Calculated properties

## KOsF6 [R-3m]
LDA results
calculated electronic band gap: 0.84 eV